Simulation summary

bare W(110) versus amorphous Si3N4 with 4.3 NH2 and 4.3 NH per nm², initial uptake of bis(ethylbenzene)molybdenum after the inhibitor 3-hexyne (100 Pa; a full layer wherever it stays), precursor at 10 Pa by transition-state theory on rev-vdW-DF2//r2SCAN+rVV10 (no better than guessing on published processes) (remark: this method missed its lab check on sticking probabilities; first steps on ideal surfaces, not a film's selectivity; one patch of a glass that a learned potential made; the slab has a lower form; this approach missed its lab check on selectivity; uptake on Si3N4 is rough; uptake on W(110) is rough) -> log10 of the uptake rate ratio of W(110) to Si3N4 at 150 °C -0.1, log10 of the uptake rate ratio of W(110) to Si3N4 at 250 °C -0.1, log10 of the uptake rate ratio of W(110) to Si3N4 at 350 °C -0.1